DFT results

TlSn2Cl6 (space group C2/m) was studied in r2SCAN+rVV10, where its mean Bader charge (Tl) equals 0.78 e, its mean Bader charge (Sn) equals 1.48 e and its mean Bader charge (Cl) equals -0.62 e.
La2Rh5Ga2Sn (space group P4/mbm) was studied in r2SCAN, where its mean Bader charge (La) equals 1.48 e, its mean Bader charge (Rh) equals -0.75 e, its mean Bader charge (Ga) equals 0.25 e and its mean Bader charge (Sn) equals 0.30 e.
Within r2SCAN+rVV10, Sc2HfTe4 (space group C2/m) is found to have a mean Bader charge (Sc) of 1.58 e, a mean Bader charge (Hf) of 1.49 e and a mean Bader charge (Te) of -1.16 e.
Within r2SCAN, La6Ag5Sb (space group Immm) is found to have a mean Bader charge (La) of 1.28 e, a mean Bader charge (Ag) of -1.21 e and a mean Bader charge (Sb) of -1.61 e.
Within r2SCAN, Sc6Pd5Ag (space group Immm) is found to have a mean Bader charge (Sc) of 1.59 e, a mean Bader charge (Pd) of -1.65 e and a mean Bader charge (Ag) of -1.28 e.
Within r2SCAN, Sr2PtAu (space group Amm2) is found to have a mean Bader charge (Sr) of 1.36 e, a mean Bader charge (Pt) of -1.51 e and a mean Bader charge (Au) of -1.22 e.
KYbGeSe4 (space group P21) was studied in r2SCAN+rVV10, where its mean Bader charge (K) equals 0.84 e, its mean Bader charge (Yb) equals 1.78 e, its mean Bader charge (Ge) equals 1.01 e and its mean Bader charge (Se) equals -0.90 e.
Na2Pd3O7 (space group P-1) was studied in r2SCAN, where its mean Bader charge (Na) equals 0.89 e, its mean Bader charge (Pd) equals 1.48 e and its mean Bader charge (O) equals -0.89 e.
Within r2SCAN, Ti4ZnSn (space group Pmmn) is found to have a mean Bader charge (Ti) of 0.67 e, a mean Bader charge (Zn) of -1.23 e and a mean Bader charge (Sn) of -1.45 e.
Within r2SCAN, ThRu3C (space group Pm-3m) is found to have a mean Bader charge (Th) of 1.69 e, a mean Bader charge (Ru) of -0.21 e and a mean Bader charge (C) of -1.06 e.
Within r2SCAN+U+rVV10, LiMn3Al2O6(OH)6 (space group C2/m) is found to have a mean Bader charge (Li) of 0.90 e, a mean Bader charge (Mn) of 1.94 e, a mean Bader charge (Al) of 2.60 e, a mean Bader charge (O) of -1.31 e and a mean Bader charge (H) of 0.63 e.
Within r2SCAN+rVV10, Ba2LaGaTe5 (space group Cmc21) is found to have a mean Bader charge (Ba) of 1.42 e, a mean Bader charge (La) of 1.73 e, a mean Bader charge (Ga) of 0.64 e and a mean Bader charge (Te) of -1.04 e.
Ga2NpF6 (space group P-3m1) was studied in r2SCAN+rVV10, where its mean Bader charge (Ga) equals 0.88 e, its mean Bader charge (Np) equals 2.79 e and its mean Bader charge (F) equals -0.76 e.
Within r2SCAN+U, BiMnWO6 (space group Cc) is found to have a mean Bader charge (Bi) of 2.11 e, a mean Bader charge (Mn) of 1.85 e, a mean Bader charge (W) of 3.18 e and a mean Bader charge (O) of -1.19 e.
Rb3TlAu6Se5 (space group P31m) was studied in r2SCAN+rVV10, where its mean Bader charge (Rb) equals 0.82 e, its mean Bader charge (Tl) equals 0.50 e, its mean Bader charge (Au) equals -0.12 e and its mean Bader charge (Se) equals -0.44 e.
Within r2SCAN+rVV10, La4IrTeS2 (space group P2/m) is found to have a mean Bader charge (La) of 1.57 e, a mean Bader charge (Ir) of -2.00 e, a mean Bader charge (Te) of -1.33 e and a mean Bader charge (S) of -1.47 e.